Calculated properties

compound; space group; case; theory; result
Ta₇W; Im-3m, No. 229; -; DFT-PBE; density of states within about 0.2 eV of the Fermi level 1.226 states/eV per atom
Ge₃Pt₄Si; Pm, No. 6; ε_biax = -1% in the (010) plane; PW91; density of states within about 0.2 eV of the Fermi level 0.241 states/eV per atom
trigonal selenium; P3₂21, No. 154; ε_biax = -1.6% in the (0001) plane; PBE+D3(BJ); lowest optical phonon at the zone centre (negative if imaginary) 129.2 cm⁻¹
GdYNi7; R-3m; -; PBE+U; formation energy -0.37 eV per atom